Compound, Symmetry, System, Functional, Remark, Result
ordered Mg0.25Zn0.75Se, "P-43m, cubic", "point defect Sb_Se, 1 in every 16 substituted", r2SCAN meta-GGA, -, lattice parameter a 5.768 Å; average nearest-neighbor distance at the 4-coordinate dopant site 2.615 Å; ΔV_atom/V_atom 1.624 %
ZrSnS3Se, Pmn21, "sheet, 3 layers", r2SCAN+D3(BJ)-ATM, doubtful, ionization potential (IP) 6.60 eV
palladium bismuth selenide Pd5BiSe2, "I4/mmm, tetragonal", "sheet, 1 ML", HSE06+D3(BJ), -, calculated E_gap 0.00 eV
Sc3Sb2Te(100) slab, "C2/m, monoclinic", 14.5 Å thick film, DFT (PBEsol), -, work function φ 3.69 eV
Y3Cu3AlIn2, Amm2, -, AM05, -, density of electronic states g(E) within roughly 0.4 eV on either side of the Fermi level 0.536 states/eV per atom
YNiSn, P-62m, "(10-10) surface, 18.7 Å film", HSE06 hybrid DFT, -, density of electronic states g(E) within roughly 0.2 eV on either side of the Fermi level 0.434 states/eV per atom
calcium magnesium sulfide Ca2MgS3, "P-3m1, trigonal", "(11-20)-oriented surface, 9.7 Å thick film", HSE06 hybrid DFT, -, electron affinity (EA) 2.03 eV
SrPdMnGe2, I-4m2, "(100) surface, 4.3 Å film", LDA+SOC, doubtful: it includes the strain energy of another functional's geometry, E_surf 1.31 J/m2
magnesium silver tin sulfide MgAg2SnS4, "P-42m, tetragonal", "point defect Cl_S, 1 in every 16 substituted", mBEEF, -, total magnetization of the cell 1 μB; maximum site-projected spin moment 0.294 μB
TiTaN, P3m1, "O substituting for N, 1 in 9", r2SCAN meta-GGA, -, density of electronic states g(E) within roughly 0.4 eV on either side of the Fermi level 0.334 states/eV per atom
tetragonal zircon BiVO4, -, "point defect Zr_Bi, 1 in every 6 substituted", optB88-vdW, doubtful: it includes the strain energy of another functional's geometry, substitutional energy -5.05 eV
NbVGe2Sb2, P4mm, "neutral Nb vacancy, 24-atom cell", DFT-LDA, -, density of electronic states g(E) within roughly 0.4 eV on either side of the Fermi level 0.432 states/eV per atom
IrAu2Zn5 intermetallic, "C2/m, monoclinic", "neutral point defect Vac_Au, 32 atoms/cell", r2SCAN meta-GGA, -, density of electronic states g(E) within roughly 0.4 eV on either side of the Fermi level 0.278 states/eV per atom
BaPdZn2 intermetallic, "Cmcm, orthorhombic", "point defect Co_Pd, 1 in every 8 substituted", DFT (PBEsol), -, substitutional energy 1.60 eV
strontium nickel vanadium oxide SrNi2V2O8, "R-3, rhombohedral", "neutral point defect Va_V, 52 atoms/cell", HISS, -, calculated max. energy gap near EF 3.139 eV; calculated HOMO-LUMO gap 3.139 eV; total magnetization of the cell 3 μB; maximum site-projected spin moment 1.752 μB
ordered TiVGe0.5Si0.5, "P4mm, tetragonal", "point defect Zr_V, 1 in every 8 substituted", r2SCAN+SOC, -, density of electronic states g(E) within roughly 0.4 eV on either side of the Fermi level 0.599 states/eV per atom
Zr6GaBi2, P-62m, "(10-10) surface, 6.6 Å film", r2SCAN meta-GGA, -, avg. NN distance rNN 2.828 Å; vertical distance between the film's topmost and bottommost nuclei 4.724 Å; shortest interatomic distance d_min 2.700 Å
Ti2Ru3Ni2Al3 intermetallic, "P4mm, tetragonal", -, HSEsol, -, density of electronic states g(E) within roughly 0.4 eV on either side of the Fermi level 0.221 states/eV per atom
La4YCu5 intermetallic, "P4/mmm, tetragonal", -, v2-sregTM, -, density of electronic states g(E) within roughly 0.4 eV on either side of the Fermi level 1.026 states/eV per atom
tantalum molybdenum nitride Ta5MoN6, "P-6, hexagonal", "neutral point defect Vac_N, 36 atoms/cell", HSE06 hybrid DFT, -, density of electronic states g(E) within roughly 0.4 eV on either side of the Fermi level 0.177 states/eV per atom
Hf3VN, Cmcm, -, DFT (PBEsol), -, density of electronic states g(E) within roughly 0.4 eV on either side of the Fermi level 1.026 states/eV per atom; G_Hill 67.17 GPa; VRH Young's modulus 177.0 GPa; highest phonon frequency at q = 0 for the cell used in the calculation 553.1 cm-1; νH 0.318; aggregate compressional wave velocity VP 4.501 km/s
orthorhombic VIr, -, -, DFT (PBEsol), -, density of electronic states g(E) within roughly 0.4 eV on either side of the Fermi level 0.758 states/eV per atom
Ge2Sb2SeTe4(010) slab, "Cm, monoclinic", 5.9 Å thick film, HSEsol, -, ionization potential (IP) 4.97 eV
Sr2AuZn4Sn3 intermetallic, "P-4m2, tetragonal", "neutral point defect Vac_Zn (site 3 of 3), 30 atoms/cell", HSE06 hybrid DFT, -, density of electronic states g(E) within roughly 0.4 eV on either side of the Fermi level 0.297 states/eV per atom
MnFeZnAl intermetallic, "Pmmm, orthorhombic", -, DFT-LDA, -, magnetic moment 1.13 μB/atom
Ti3NbFe2 intermetallic, "P4/mmm, tetragonal", -, DFT (PBEsol), -, min. optical phonon freq. at Γ (imag. as negative) 107.0 cm-1
Sc4P3Se, "Pm-3m, cubic", -, HSE06 hybrid DFT, -, formation energy from the elements -1.77 eV/atom
La2CoMnO6, P21/c, -, PET-OMat-S (machine-learned potential), -, average volume per atom 12.2 Å3/atom
VCo8 intermetallic, "I4/mmm, tetragonal", -, r2SCAN meta-GGA, doubtful, density of electronic states g(E) within roughly 0.4 eV on either side of the Fermi level 0.806 states/eV per atom; spin polarisation in the vicinity of the Fermi level -60.01 %; maximum site-projected spin moment 1.770 μB
TaSi2C3, "Cm, monoclinic", "neutral point defect Si_i, 36 atoms/cell", r2SCAN meta-GGA, -, largest atomic shift in the host crystal 1.206 Å
AgH4WNS4, "I-4, tetragonal", -, HSE06+D3(BJ), -, calculated max. energy gap near EF 2.470 eV; calculated HOMO-LUMO gap 2.470 eV
Y3Ir2In4 intermetallic, "P-6, hexagonal", -, r2SCAN meta-GGA, -, density of electronic states g(E) within roughly 0.4 eV on either side of the Fermi level 0.534 states/eV per atom